DFT results

Calculations on interstitial O in amorphous In-Zn oxide (In:Zn = 1:5) (at a site where it rests at charge 0 as a peroxide ion, with O bonded to In at 2.16 Å, In at 2.21 Å, and O bonded to Zn at 1.97 Å, Zn at 2.00 Å, Fermi level at the conduction band minimum, against ½O2) with HISS (remark: a learned potential made the glass; not checked against measurements, and a related check on crystals missed; one site in one model) yield an E_f (q = 0) of 0.48 eV and an E_f (q = -2) of -1.92 eV.

With RPBE//rev-vdW-DF2, we obtain for Cp adsorbed on Co/Si-terminated CoSi2(110) (remark: the same calculation in rev-vdW-DF2 missed its lab check) a formation energy referenced to gas-phase CH4 and H2 of 6.56 eV.

With optB88-vdW//rev-vdW-DF2, we obtain for SiH2F* on Mo(111) (remark: the same calculation in rev-vdW-DF2 missed its lab check) a formation energy relative to HF(g), SiH4(g) and H2(g) of -3.44 eV.

With optB88-vdW//rev-vdW-DF2, we obtain for Ta(HN(CH3)2)(NH) adsorbed on N-terminated ε-TaN(10-11) (remark: the same calculation in rev-vdW-DF2 missed its lab check) a formation energy taking Ta(s), CH4(g), NH3(g) and H2(g) as the reference states of -0.60 eV.

With DFT-HSE06, we obtain for an O vacancy with one H inside, in amorphous InZnO (cation ratio In:Zn = 2:1) (mean over sites, Fermi level at the conduction band minimum, against ½O2 and ½H2) (remark: a learned potential made the glass; not checked against measurements; some of its traps are shallow in r2SCAN, and may ionise in a larger cell) an E_f (q = -1) of 4.60 eV.

Calculations on one added water molecule (whole or as two hydroxyls) in amorphous Ga-Zn oxide (Ga:Zn = 2:1) (at a site beside a void where it rests at charge 0 as two hydroxyls, with O bonded to Zn at 1.98 Å, Zn at 2.31 Å, and O bonded to Ga at 1.91 Å, Zn at 1.98 Å, Fermi level at the conduction band minimum, against water vapour) with DFT-HSE06 (remark: a learned potential made the glass; not checked against measurements, and a related check on crystals missed; without dispersion; one site in one model; includes a lasting rearrangement of the glass) yield an E_f (q = 0) of -0.34 eV.

With r2SCAN+rVV10//rev-vdW-DF2, we obtain for SiH3SiH2 on Si-terminated C54-TiSi2(111) (remark: the same calculation in rev-vdW-DF2 missed its lab check) a formation energy referenced to gas-phase SiH4 and H2 of -0.53 eV.

With DD-PBE0, we obtain for interstitial O2 in a-InGaZnO with In:Ga:Zn = 1:2:1 (at a site beside a void where it rests at charge 0 as a triplet O2 molecule, with O bonded to no metal, and O bonded to no metal, Fermi level at the conduction band minimum, against O2 gas) (remark: a learned potential made the glass; not checked against measurements, and a related check on crystals missed; without dispersion; one site in one model) an E_f (q = 0) of 0.63 eV, an E_f (q = -1) of -0.54 eV and an E_f (q = -2) of -1.23 eV.

With r2SCAN+rVV10//rev-vdW-DF2, we obtain for CH3CO/RhAl(110) with mixed Al/Rh termination (remark: the same calculation in rev-vdW-DF2 missed its lab check) a formation energy relative to CH4(g), H2O(g) and H2(g) of 1.74 eV.

Calculations on Ti(C2H5)I3 adsorbed on Al-terminated Al3Ti(110) with optB88-vdW//rev-vdW-DF2 (remark: the same calculation in rev-vdW-DF2 missed its lab check) yield a formation energy taking Ti(s), CH4(g), HI(g) and H2(g) as the reference states of -4.52 eV.

With optB88-vdW//rev-vdW-DF2, we obtain for MoCl2 adsorbed on Mo/N-terminated β-Mo2N(001) (remark: the same calculation in rev-vdW-DF2 missed its lab check) an E_form (ref. Mo(s), HCl(g), H2(g)) of -2.85 eV.

With DD-PBE0, we obtain for interstitial F in amorphous In-Ga-Zn oxide (In:Ga:Zn = 1:3:2) (at a site where it rests at charge -1 as a fluoride ion, with F bonded to Zn at 2.04 Å, Ga at 2.20 Å, In at 2.51 Å, Fermi level at the conduction band minimum, against ½F2) (remark: a learned potential made the glass; not checked against measurements; one site in one model; includes a lasting rearrangement of the glass) an E_f (q = -1) of -4.24 eV.